crystal  system  method  remark  Sn 3d5/2 BE (vs. E_vac of the adsorbate-free surface, one-point calibration to experiment) [eV]
rutile SnO2(110) hydroxylated to 4.7 terminal OH and 4.7 bridging OH per nm²  surface Sn atom (bonded to 5 O, and to O of the adsorbate; 2.0 Å below the adsorbate-free surface's top heavy atom) beside the adsorbed product of the step OH* + CF3COOH → O2CCF3* + H2O, surface coverage 0.78 nm⁻²  HSE06 ΔSCF on r2SCAN+rVV10 geometries  its lab check passed, but had no case like this; its calibration, in a metal, may not carry over; the product may have lower forms  492.59